Simulation summary

r2SCAN gives Ca3SiO [Imma] (ε = +1% along [010], all other strain components zero) a strain energy per atom of 0.741 meV atom⁻¹ and a stress along the uniaxial loading direction (positive for tension) of 1.292 GPa.
r2SCAN predicts that GaFeO4 [I4_1md] ((001) biaxial strain, ε = -1.6%) (remark: doubtful) has a strain energy per atom of 5.863 meV atom⁻¹.
MACE-MPA-0 (machine-learned potential) gives Ni2PtCoSi4 [I4mm] ((001) biaxial strain, ε = +2.4%) a strain energy per atom of 7.769 meV atom⁻¹ and a direction-averaged in-plane stress σip (positive for tension) of 3.836 GPa.
r2SCAN gives Zn5MgSe2Te4 [P3m1] (+1.5% [1-100] uniaxial strain) a strain energy per atom of 1.141 meV atom⁻¹ and a stress along the uniaxial loading direction (positive for tension) of 0.925 GPa.
PET-OMat-S (machine-learned potential) gives CdPb3SeTe3 [Cm] ((001) biaxial strain, ε = +3%) a strain energy per atom of 12.62 meV atom⁻¹ and a direction-averaged in-plane stress σip (positive for tension) of 0.782 GPa.
PET-MAD-S 1.6 (machine-learned potential) predicts that AlGaPAs [Pmm2] ((001) in-plane biaxial strain of -3%, no out-of-plane cell relaxation) has a strain energy per atom of 21.26 meV atom⁻¹ and a direction-averaged in-plane stress σip (positive for tension) of -5.609 GPa.
LAK predicts that monoclinic indium tantalate (-3% [100] uniaxial strain) has a strain energy per atom of 5.441 meV atom⁻¹ and a stress along the uniaxial loading direction (positive for tension) of -4.133 GPa.
SevenNet-l3i5 (machine-learned potential) gives DyCd3 [I4/mmm] (+2.4% [110] uniaxial strain) (remark: doubtful) a strain energy per atom of 0.371 meV atom⁻¹ and a stress along the uniaxial loading direction (positive for tension) of 0.196 GPa.
HSEsol predicts that Ta2TiSi3C6 [P3m1] (+1% biaxial strain in the (11-20) plane) has a strain energy per atom of 3.056 meV atom⁻¹ and a direction-averaged in-plane stress σip (positive for tension) of 4.297 GPa.
PET-OMAD-S+D3(BJ) (machine-learned potential) predicts that TiSeS4 [P2/m] ((100) biaxial strain, ε = -2.4%) has a strain energy per atom of 10.88 meV atom⁻¹ and a direction-averaged in-plane stress σip (positive for tension) of -4.123 GPa.
PBEsol gives Pb4Sn2S3Se3 [Cm] (-1.5% biaxial strain in the (100) plane, other dimensions held) a strain energy per atom of 4.323 meV atom⁻¹ and a direction-averaged in-plane stress σip (positive for tension) of -1.826 GPa.
MACE-MPA-0+D3(BJ) (machine-learned potential) predicts that orthorhombic barium disilicide ((100) in-plane biaxial strain of +3.6%, no out-of-plane cell relaxation) has a strain energy per atom of 18.69 meV atom⁻¹ and a direction-averaged in-plane stress σip (positive for tension) of 2.709 GPa.
MACE-MPA-0 (machine-learned potential) gives GaMn4Ge3 [R3] ((10-10) biaxial strain, ε = +3.6%) a strain energy per atom of 21.84 meV atom⁻¹ and a direction-averaged in-plane stress σip (positive for tension) of 6.603 GPa.
PET-OMat-S (machine-learned potential) gives NiPtFe4 [P6/mmm] ((0001) biaxial strain, ε = +1%) a strain energy per atom of 4.115 meV atom⁻¹ and a direction-averaged in-plane stress σip (positive for tension) of 4.781 GPa.
PBEsol predicts that Sc6S2OSe6 [Imm2] ((001) in-plane biaxial strain of -3.6%, no out-of-plane cell relaxation) has a strain energy per atom of 11.18 meV atom⁻¹ and a direction-averaged in-plane stress σip (positive for tension) of -1.824 GPa.
HSEsol predicts that SrCuMnGe2 [I-4m2] (+1% uniaxial strain along [001]) (remark: doubtful) has a strain energy per atom of 0.635 meV atom⁻¹ and a stress along the uniaxial loading direction (positive for tension) of 0.980 GPa.
rVV10 gives silane (SiH4) [I-43m] ((111) biaxial strain, ε = -2.4%) a strain energy per atom of 0.776 meV atom⁻¹ and a direction-averaged in-plane stress σip (positive for tension) of -0.439 GPa.
PET-OMat-S+D3(BJ) (machine-learned potential) predicts that 3R-molybdenum diselenide [R3m] (-1% [0001] uniaxial strain) has a strain energy per atom of 0.344 meV atom⁻¹ and a stress along the uniaxial loading direction (positive for tension) of -0.566 GPa.
PBEsol gives CoRh3Ru4 [Pm] ((001) in-plane biaxial strain of +1.6%, no out-of-plane cell relaxation) (remark: doubtful) a strain energy per atom of 14.04 meV atom⁻¹.
r2SCAN gives SnAg2SrS3Se [P1] (ε = +1.5% along [010], all other strain components zero) (remark: doubtful: a control may not isolate what it is meant to, or may not be quite as described) a strain energy per atom of 0.829 meV atom⁻¹ and a stress along the uniaxial loading direction (positive for tension) of 0.783 GPa.
PBEsol predicts that Pb5STe2Se2 [Imm2] (ε = +1.5% along [010], all other strain components zero) has a strain energy per atom of 2.453 meV atom⁻¹ and a stress along the uniaxial loading direction (positive for tension) of 1.738 GPa.
PBEsol predicts that gallium (Ga) [R-3m] ((0001) in-plane biaxial strain of -2.25%, no out-of-plane cell relaxation) (remark: doubtful) has a strain energy per atom of 9.456 meV atom⁻¹.
PET-OMAD-S (machine-learned potential) predicts that W4Nb2TaNi [C2/m] ((001) biaxial strain, ε = -3%) has a strain energy per atom of 32.40 meV atom⁻¹ and a direction-averaged in-plane stress σip (positive for tension) of -11.26 GPa.
optB88-vdW predicts that ZrTaSTe3 [P3m1] (-1.5% biaxial strain in the (0001) plane) (remark: doubtful) has a strain energy per atom of 4.414 meV atom⁻¹.